First-principles data

monoclinic HfO2 (P2_1/c, #14), interstitial Ni atom, charge +3, spin 1/2, about C1 symmetry, nucleus: Ni with 4 O at 1.83 Å and 2 Hf at 2.56 to 2.61 Å, part of the defect and with the most spin by r2SCAN on HSE06 geometries (remark: transition-metal guests' couplings missed their lab check; the orbital term is left out, and may be large) -> ⁶¹Ni anisotropic hyperfine coupling (A∥ − A_iso)/2 -57.7 MHz